Task: estimate the r2SCAN on HSE06 geometries result for substitutional Os on the Si site (Os_Si) in alpha-quartz O₂Si (charge +1, spin 1/2, about C2 symmetry, nucleus: O with 1 Si at 1.67 Å and 1 Os at 1.80 Å, 1.8 Å from the atom with the most spin, mean of 2 alike).
Answer: eQV_zz/h at the ¹⁷O nucleus -5.13 MHz and Voronoi spin population of the atom 0.086 electrons

Task: estimate the r2SCAN+rVV10 result for a Bi atom (bonded to 3 Cl) of gaseous bismuth trichloride (BiCl3) (isolated molecule).
Answer: shortest Bi–Cl bond length 2.43 Å and maximum Bi–Cl bond length 2.44 Å

Q: What does r2SCAN with HSE06 band edges give for As at an interstitial site (Asᵢ) in wurtzite GaN (P6₃mc, no. 186) (remark: a lower state may be missing; an unsure finite-size correction; the host's gap may be too narrow)?
A: The (3+/+) transition level above the valence band is 1.29 eV and the (3+/+) transition level below the conduction band is 1.93 eV.

Q: What does r2SCAN+rVV10 give for a C atom (in C12H14Hf; bonded to H, 2 C and Hf; one of 8 alike) of the adsorbed product of the step O-H* + O-Hf(MeCp)2(OMe)* → (O)2Hf(MeCp)2* + MeOH (earlier: Hf(MeCp)2Me(OMe) binds at O-H and loses Me as CH4) on hydroxylated monoclinic HfO2(-111), with 2.3 terminal OH and 2.3 bridging OH per nm² (coverage 0.76 per nm²) (remark: the product may have lower forms)?
A: The d(C–H) is 1.08 Å, the shortest C–C bond length is 1.41 Å, the C-C bond length (max) is 1.42 Å, the d(C–Hf) is 2.53 Å and the vertical distance above the highest heavy atom of the adsorbate-free surface is 1.6 Å.

Q: What does HSE give for an interstitial O₂ molecule in a-InGaZnO of composition In:Ga:Zn = 4:2:3 (at a site beside a void where it rests at charge 0 as a triplet O2 molecule, with O bonded to In at 2.51 Å, In at 2.64 Å, and O bonded to no metal, Fermi level at the conduction band minimum, against O2 gas) (remark: a learned potential made the glass; not checked against measurements, and a related check on crystals missed; without dispersion; one site in one model)?
A: The energy of formation for charge state 0 is 1.92 eV, the energy of formation for charge state -1 is 1.17 eV and the energy of formation for charge state -2 is 1.00 eV.

Task: estimate the r2SCAN+rVV10 result for a Pca2_1 Hf₀.₅Zr₀.₅O₂ (111) slab in vacuum (2 cation layers) ([001] polar axis, Hf and Zr on alternating atomic planes, coverage per 45 Å² of 1 OH⁻ (positive face) and 1 H⁺ (negative face)) (remark: not checked against measurements; sensitive to the arrangement of H).
Answer: E_vac at the face with positive polarisation charge referenced to E_vac at the face with negative polarisation charge 0.39 eV and change in ionization potential relative to the bare film (from the bulk VBM, averaged over both surfaces) -0.47 eV

Q: What does ωB97X-D3(BJ) give for the formation of MoO(SiH₃)(OH)F₂ from MoO₂F₂ and SiH₄ via gas-phase addition?
A: The d(H–Si) of the broken bond in the product is 2.96 Å, the residual H···Si Mayer bond order in the product after cleavage of that bond is 0.00, the product Mo-Si bond length (bond formed by the reaction) is 2.53 Å, the Mayer bond order of the new Mo-Si bond in the product is 0.93, the product H-O bond length (bond formed by the reaction) is 0.96 Å and the Mayer bond order of the new H-O bond in the product is 0.95.

Task: estimate the r2SCAN+rVV10 result for the reaction Si-O + HCl → Si-Cl + H-O of one molecule with one Si-O bond in organosilicate glass (SiCOH) with CH2 as a quarter of its bridges (modelled as Si32C16O48H32) (at one 1.63 Å bond picked for a low transition state, with the attacked Si bonded to 2 O and 2 C, and the leaving O to 2 Si at an angle of 134° to the bond) (remark: not checked against measurements; the glass is a bond-switching model).
Answer: energy of the pre-reaction complex relative to the gas-phase molecule and the bare glass -0.46 eV

Q: What does rev-vdW-DF2 give for the sublimation Ga2(hmds)2(Me)2(NH2)2(s) → Ga2(hmds)2(Me)2(NH2)2(g) (crystalline molecular solid, P21/c symmetry, primitive-cell Z = 2) (remark: this method missed its lab check on differences between like compounds; this functional's sublimation energies depend on the pseudopotentials)?
A: The static energy of sublimation ΔE_sub, phonons and molecular vibrations excluded is 154.6 kJ mol⁻¹, the sublimation enthalpy at 298 K, estimated as the static lattice energy magnitude minus 2RT is 149.6 kJ mol⁻¹, the cohesive energy of the crystal relative to unrelaxed molecules is 159.7 kJ mol⁻¹ and the negative of the monomer deformation energy in the crystal (−E_def) is -5.2 kJ mol⁻¹.

Task: estimate the r2SCAN-D4//PBE0-D3(BJ) result for the gas-phase reaction Pd(PF3)3 → Pd(PF3)2 + PF3 (remark: not checked against measurements).
Answer: DH_298 (bond dissociation enthalpy) 109.3 kJ mol⁻¹

Q: What does HSE give for an O vacancy in the near-interface region of SiO₂ on strained Si₀.₅Ge₀.₅(001) (matched to Si) (2.7 Å from interface 1 in a-SiO₂, coordinated by 2 Si) (remark: one site in one model; shallow levels aren't counted)?
A: The thermodynamically stable charge state for all Fermi levels in the Si₀.₅Ge₀.₅ gap is 0.00 e.

Task: estimate the r2SCAN+rVV10 result for AlN with dual cation substitution by Mg (8.33%) and Zr (8.33%) in the layered-hexagonal (h-BN-type) phase, layers held planar (unstressed, disorder represented by a single Al₄₀Mg₄Zr₄N₄₈ quasirandom cell).
Answer: mean Bader net atomic charge on aluminum 2.52 e, mean Bader net atomic charge on magnesium 1.71 e, mean Bader net atomic charge on zirconium 2.32 e and mean Bader net atomic charge on nitrogen -2.44 e

Q: What does RPBE//r2SCAN+rVV10 give for the reaction HF(g) → HF(surface, split or whole) on pristine MgO(100) after adsorption of 5.7 HF/nm² (1.41 nm² supercell) (remark: not checked against measurements; a rebuilt layer, which a real surface needn't reach)?
A: The average ΔE of reaction over the coverage range from zero to the present coverage is -1.44 eV and the avg. reaction energy, initial coverage 2.8 nm⁻², final coverage as stated is -1.80 eV.

Task: estimate the rev-vdW-DF2//r2SCAN+rVV10 result for bis(ethylbenzene)molybdenum adsorbed on pristine (100) surface of TiN (surface cell area 1.16 nm²) (remark: not checked against measurements; a structure isn't fully relaxed).
Answer: energy of molecular adsorption, with negative values meaning bound -1.01 eV

Q: What does r2SCAN+rVV10 give for a shorted capacitor of wurtzite GaN (0001) between Re(0001) electrodes (8 cation planes thick, hcp Re strained to fit the film, abrupt single-domain model, planes counted from the interface that the polarization points away from) (remark: not checked against measurements)?
A: The average atoms-in-molecules (AIM) charge per cation in cation layer 7 is 1.61 e and the average atoms-in-molecules (AIM) charge per cation in cation layer 8 is 1.25 e.

Q: What does ωB97M-V//ωB97X-D3(BJ) give for the gas-phase dissociation ZrCpCl2⁺ → ZrCpCl⁺ + Cl (remark: not checked against measurements)?
A: The fragmentation energy at 0 K is 4.47 eV.